Computed values

ωB97M-V//ωB97X-D3(BJ) run on gaseous Ru(SiCl3)Cl3 finished: singlet–triplet splitting E(T) − E(S) = 5.8 kJ/mol
ωB97M-V//ωB97X-D3(BJ) run on the gas-phase abstraction SiCl(CH3)3 + CF3 → SiCl(CH2)(CH3)2 + CHF3 (remark: this method missed its lab check on activation energies) finished: ΔH‡(298 K) relative to separated reactants on the doublet surface = 35.3 kJ/mol
TASK on r²SCAN+rVV10 geometries run on capacitor at V = 0 (film: wurtzite Al₀.₆₇Sc₀.₃₃N (0001), both electrodes: TiN (111) with Ti termination), d = 8 cation planes, chain-ordered alloy, rock-salt TiN strained to the film, ideal abrupt interfaces, one domain, Ru for the metal of the first electrode plane at the top interface, polarized toward the top interface (remark: the same calculation in HSE06 missed its lab check; the electrode is strained by up to 5.6%) finished: n-type SBH (polarization away from the interface) = 0.90 eV, n-type Schottky barrier with polarisation pointing towards the interface = 2.16 eV, Φ_p (P pointing away from the interface) = 3.09 eV, depth of the valence-band maximum below the electrode Fermi level (P toward the interface) = 1.83 eV
PBEsol on HSE06 geometries run on amorphous Al₂O₃ film on amorphous SiO₂, interstitial H (charge +1; 0.1 Å into the amorphous Al2O3 from the interface; nearest its centre are H at 0.0 Å, O at 1.0 Å and O at 1.5 Å) in a stack (remark: atoms' shifts narrowly missed their lab check; one small model of the interface; includes a wider rearrangement of the stack) finished: initial-state O 1s XPS shift produced by the defect at a single atomic site 1.0 Å from its center = 2.14 eV, initial-state O 1s XPS shift produced by the defect at a single atomic site 1.5 Å from its center = -0.43 eV, initial-state Al 2p XPS shift produced by the defect at a single atomic site 2.2 Å from its center = 1.20 eV, initial-state Si 2p XPS shift produced by the defect at a single atomic site 2.2 Å from its center = 0.79 eV, initial-state Si 2p XPS shift produced by the defect at a single atomic site 2.4 Å from its center = -0.20 eV, initial-state O 1s XPS shift produced by the defect at a single atomic site 2.5 Å from its center = -0.04 eV
DFT-r2SCAN run on trimolybdenum silicide (space group Pm3̄n), C trapped at a vacancy of Si, nearest neighbors of C: 6 Mo finished: q_Bader(C) = -1.23 e, Bader atomic volume of carbon = 11.6 Å^3
RPBE on r²SCAN geometries run on titanium disilicide (space group Cmcm), vacancy-mediated Au diffusion, substituting for Si, with an Si vacancy partner, cell setting a < c < b (remark: not checked against measurements; activation energies built on it missed their lab check) finished: migration energy in the (010) plane = 0.93 eV, upper bound on the migration barrier for three-dimensional diffusion = 2.19 eV, energy of the highest solute–vacancy exchange transition state above the lowest-energy solute–vacancy pair = 0.93 eV
DFT-HSE06 run on vacant arsenic site near the boundary between the Al₂O₃ overlayer and gallium-terminated GaAs(001), 7.6 Å into the GaAs from interface 1, the upper cation-terminated (001) face of GaAs against Al₂O₃, site bonded to 4 Ga (remark: one site in one model; one charge is only metastable; this method missed its lab check) finished: energy of the +3/+1 transition level relative to the valence-band edge of GaAs = -0.15 eV, distance below the GaAs CBM of the Fermi level at which charge states +3 and +1 have equal formation energy = 1.40 eV, trap energy E_T − E_V for the +3/+1 transition, with respect to the a-Al₂O₃ valence band = 2.58 eV, trap depth below the conduction band of amorphous Al₂O₃, +3/+1 transition = 2.86 eV, energy of the +2/+1 transition level relative to the valence-band edge of GaAs = -0.33 eV, distance below the GaAs CBM of the Fermi level at which charge states +2 and +1 have equal formation energy = 1.58 eV
DFT-HSE06 run on disilicon dinitride oxide (space group Cmc2₁), Si-site Cr (Cr_Si), charge -1, spin 3/2, about C1 symmetry, nucleus: Si with 1 O at 1.62 Å and 3 N at 1.66 to 1.74 Å, 3.02 Å from the atom with the most spin (remark: the isotropic part lacks core polarization) finished: eigenvalue of A(²⁹Si) closest to zero = -5.64 MHz, middle principal silicon-29 HFC value by magnitude = -6.40 MHz, ²⁹Si HF tensor principal value A_ii (largest in magnitude) = -7.85 MHz
DD-r²SCAN run on gallium arsenide, Ga-Zn pair (Ga_As–Zn_Ga), charge-state-specific ground-state geometry (remark: the spin is unsure) finished: donor level (0/+1) above E_v = 0.08 eV, dε(+1/0)/dP, referenced to the VBM = -10 meV/GPa, pressure derivative of the (+1/0) level depth below the conduction-band minimum = 124 meV/GPa
DD-RSH-CAM run on orthorhombic tantalum(V) nitride, Ta-site Mn (Mn_Ta), 8f Wyckoff site, 6 N neighbours, mean distance 2.09 Å (remark: less sure for a partly filled d or f shell; a charge may not be stable; this method missed its lab check) finished: double donor level (+1/+2) above E_v = 0.03 eV, double donor level (+1/+2) below E_c = 2.28 eV
LAK on r²SCAN geometries run on amorphous indium gallium oxide with an atomic In:Ga ratio of 3:1, O atom (bonded to 3 In; 2.39 Å from the defect) at an O vacancy holding one H (charge +1; as H on metal; the missing O was bonded to 3 In and 1 Ga; nearest metals Ga at 2.0 Å, In at 2.1 Å, In at 2.2 Å, In at 2.4 Å and In at 3.6 Å) (remark: such values missed their lab check; a learned potential made the glass) finished: ¹⁷O quadrupole coupling constant (C_Q) = 4.04 MHz
rev-vdW-DF2 run on one H atom filling a single Pt vacancy 4.0 Å beneath the Si-terminated (011) facet of PtSi, b < a < c convention, H at the vacancy's side, vacancy formation taken into account finished: H z-coordinate relative to the top atoms of the clean slab (positive towards vacuum) = -3.91 angstrom, shift of H from its lattice site = 1.09 angstrom, nearest H–Si separation = 1.64 angstrom, partial charge on H from Bader analysis = -0.66 e, greatest distance moved by a host atom = 0.19 angstrom
PW6B95-D3(BJ)//ωB97X-D3(BJ) run on product complex of the gas-phase ligand metathesis VCl₄ + Al(N(CH₃)₂)3 → V(N(CH₃)₂)Cl₃ + Al(N(CH₃)₂)2Cl, 2S+1 = 2 (remark: not checked against measurements) finished: ΔH(298 K) relative to separated reactants = -252.9 kJ/mol
DFT-r2SCAN run on amorphous indium gallium zinc oxide with an atomic ratio of In:Ga:Zn = 1:4:1, O atom (bonded to 2 Ga and 1 Zn; 3.23 Å from the defect) at an O vacancy (charge +2; the missing O was bonded to 2 Ga and 1 Zn; nearest metals Ga at 2.3 Å, Zn at 2.4 Å, Ga at 2.6 Å, Ga at 3.5 Å and Ga at 3.6 Å) (remark: not checked against measurements; a learned potential made the glass; without the cell's charged background, about 0.2 eV higher per unit of positive charge; with the core hole its sign may differ) finished: O 1s XPS binding energy shift (initial-state approximation) referenced to the mean of all O sites in the defect-free film = -0.30 eV, initial-state contribution to the O 1s binding energy shift, referenced to the same atom with no defect present = 0.09 eV
r²SCAN on HSE06 geometries run on gallium nitride, Al-Li pair (Al_Ga–Li_Ga), charge 0, spin 1, about C1 symmetry, nucleus: Ga with 4 N at 1.93 to 1.95 Å, 1.95 Å from the atom with the most spin, the higher in isotropic coupling's size of 2 such finished: ⁶⁹Ga nuclear quadrupole coupling eQV_zz/h = 11.3 MHz, Voronoi spin population of the atom = -0.006 electrons
harmonic transition-state theory on RPBE//rev-vdW-DF2 run on surface reaction SiH₃N(CH₃)₂* → SiH₂N(CH₃)₂* + H* on silicon-terminated CoSi₂(111) precovered with 3.4 acac/nm², 1.49 nm² cell, acac: acetylacetonate (remark: the layer has a lower arrangement that the search missed; the surface itself rearranges; counts from the reactant's rearranged layer; the top may be too high, as its layer is in a higher form than the reactant's; may be too fast, as any rise to the separated fragments isn't counted) finished: log10 of the reactive sticking probability at 300 °C, assuming no blocking by the layer = -34.8
HSE06 on r²SCAN geometries run on amorphous indium zinc oxide with an atomic In:Zn ratio of 5:1, O atom (bonded to 4 In; 3.03 Å from the defect) at an O vacancy holding one H (charge +1; as H on metal; the missing O was bonded to 2 In and 1 Zn; nearest metals Zn at 1.9 Å, In at 2.2 Å, In at 2.5 Å, Zn at 3.2 Å and In at 3.2 Å) (remark: such values missed their lab check; a learned potential made the glass; the sign means little, as η is near 1) finished: ¹⁷O quadrupole coupling constant (C_Q) = 2.13 MHz
RPBE on r²SCAN geometries run on platinum (space group Fm3̄m), Rh on Pt's site at the coherent twin boundary on (111) (remark: not checked against measurements) finished: segregation energy at the site closest to the fault plane (negative = bound) = 0.007 eV, E_seg at the most stable site near the fault, negative for binding = -0.011 eV
one-shot HSE06 on r²SCAN+rVV10 orbitals and geometries run on Pca2_1 ZrO₂ (111) slab in vacuum (6 cation layers), polar axis c, 1 OH⁻ on the positive face and 1 H⁺ on the negative face, with 2 Al for Zr and 1 O vacancy per 46 Å² cell, dopants in the outermost cation layer at the negative face (remark: not checked against measurements; includes a lasting rearrangement of the host) finished: E_sol (α-Al2O3 and m-ZrO₂ references) = 0.596 eV per Al
harmonic transition-state theory on RPBE//rev-vdW-DF2 run on carbon-depositing step CCCC* → CCC* + C* on mixed aluminum/cobalt-terminated CoAl(110) (remark: the program warned about an electronic state) finished: log10 k_b (s⁻¹ per site, unit coverages) at 300 °C = -0.9
TASK on r²SCAN geometries run on InAlP2 (P-4m2) with Be on 3.12% of the In sites (3.4×10²⁰ cm⁻³), ordered alloy, periodic array of neutral dopants, at the undoped r2SCAN lattice, no spin-orbit coupling (remark: the same calculation in HSE06 missed its lab check) finished: m_opt (pristine host, rigid-band model, equal hole density) = 0.580 m0, ħω_p (unscreened, undoped host in the RBA, equal hole density) = 0.899 eV
rev-vdW-DF2//r²SCAN+rVV10 run on bare β-Ga2O3(010), reaction GaCl3(THF)* + 3 H* (on O) → Ga vacancy holding 3 H + GaCl3(THF)(g) at a top Ga atom (originally bonded to 3 O), 1.37 nm² cell (remark: not checked against measurements; a state may be metastable; the surface is metastable, as it has a lower form) finished: etch product desorption energy = 2.54 eV
harmonic transition-state theory on rev-vdW-DF2 run on reaction Ir(EtCp)(chd)* + O* → Ir(cyclo[C(CHCH3)CHCHCHCH])(chd)* + OH* on Ir(211) precovered with 7.7 O per nm², 1.82 nm² cell, chd: 1,3-cyclohexadiene (remark: this method missed its lab check on clean surfaces' barriers; an adsorbate's ring lies on the surface, and has nearly left its metal; may be too fast, as any rise to the separated fragments isn't counted) finished: base-10 logarithm of the per-site forward rate constant in s⁻¹ at 200 °C and unit coverages = -2.0, base-10 logarithm of the per-site forward rate constant in s⁻¹ at 300 °C and unit coverages = 0.6, base-10 logarithm of the per-site forward rate constant in s⁻¹ at 400 °C and unit coverages = 2.5
DFT-PBEsol run on volume self-diffusion in molybdenum (remark: the same calculation in r2SCAN missed its lab check) finished: migration barrier of the Mo self-interstitial = 0.03 eV
ωB97M-V/C-PCM//B3LYP-D4 run on aqueous cleavage of the Si-O bond of Si(OH)2-O in the ring Si(OH)2O(Si(OH)2O) (a cluster model of strained SiO2) by HF with H3O⁺, explicit solvation by 3 extra waters, 1 molar etchant in preassociated form, associative channel (remark: this method missed its lab check) finished: ΔG(separated reactants → intermediate adduct) at 25 °C = -11.8 kJ/mol
TASK run on S vacancy in the near-interface region of amorphous HfO₂ on a single MoS₂ layer, in monolayer MoS₂, 1.5 Å from interface 1, coordinated by 3 Mo (remark: one site in one model; a nearby site is lower; a lower state of another sort isn't counted; a broken-symmetry spin state; the same calculation in HSE06 missed its lab check) finished: spacing of the (q/q−1) and (q+1/q) charge transition levels, U_eff = ε(q/q−1) − ε(q+1/q), at q = 0 = 1.27 eV, spacing of the (q/q−1) and (q+1/q) charge transition levels, U_eff = ε(q/q−1) − ε(q+1/q), at q = -1 = 0.55 eV
DD-r²SCAN + one-dimensional multiphonon theory with HSE06 coupling run on aluminum nitride, aluminum–nitrogen divacancy (V_Al–V_N), total spin moment of 1 μB in the +1 charge state and 0 μB in the 0 charge state, with a metastable structure in the 0 charge state (remark: from an extrapolated curve; such values missed their lab check badly, and real capture can be far faster) finished: direct NMP hole capture cross section, 300 K, charge state 0 = 1.5e-20 cm²
RPBE on rescaled r²SCAN geometries run on excess carbon atom in a-Mo₂C, avg. over cells, w/o ZPE (remark: not checked against measurements; exchange with the host's own atoms wasn't searched, and may be easier; for H in metallic glasses such barriers are mostly above the measured ones; a learned potential made the glass) finished: activation energy of permeation per atom, from diamond = 2.21 eV
DFT-r2SCAN run on ScAl (space group Pm-3m), dissolved K, rich limits set by the pure elements or spontaneous vacancies, ignoring other compounds (remark: this method missed its lab check; may not be converged with the cell's size; this route is in doubt) finished: activation energy for Sc-vacancy-mediated diffusion at equilibrium under Sc-rich conditions, referenced to the most stable site = 2.98 eV, Q (V_Sc mechanism, equilibrium, Al-rich, from the most stable site) = 2.00 eV
DFT-r2SCAN run on TiN (space group Fm-3m), cleavage through a sheet of S on N sites in the (100) plane, 2.79 S per nm² or 1 per 4 primitive cells of the plane, neutral cell, cut between atomic planes 2.12 Å apart, with Ti and N outermost on both sides finished: rigid-body separation energy E_sep at a crack opening of 0.25 Å = 0.418 J m⁻², rigid-body separation energy E_sep at a crack opening of 0.37 Å = 0.739 J m⁻², rigid-body separation energy E_sep at a crack opening of 0.45 Å = 0.955 J m⁻², rigid-body separation energy E_sep at a crack opening of 0.65 Å = 1.453 J m⁻², rigid-body separation energy E_sep at a crack opening of 0.9 Å = 1.917 J m⁻², rigid-body separation energy E_sep at a crack opening of 1.4 Å = 2.446 J m⁻²
DFT-PBEsol run on polar orthorhombic (Pca21) ZrO2 with Y on 6.25% of the cation sites and Nb on 6.25% of the cation sites, (001) film at +2% biaxial strain, one quasi-random Zr28Y2Nb2O64 cell, uniform polarization reversal with the polar and spacer layers swapping roles (remark: the same calculation in r2SCAN+rVV10 missed its lab check; real films switch at far lower fields) finished: intrinsic coercive field from the maximum slope of the switching path, forward = 22.6 MV/cm, intrinsic coercive field for backward switching, from the steepest slope of the energy path = 25.8 MV/cm
DFT-r2SCAN run on amorphous HfO2 with 6.7 OH per nm², recoil ejection of O from the surface, kick along the outward normal to the O atom, which has 3 O-Hf bonds to the surface and lies 3.17 Å below the highest atom, 1.19 nm² cell at 0 K (remark: a learned potential made the glass) finished: mean length of its O–Hf bonds with the surface prior to the kick = 2.17 angstrom, pre-recoil Bader charge Q_B of the O that receives the kick = -1.32 e, average QTAIM charge of the Hf atoms directly bonded to it before the impulse = 2.64 e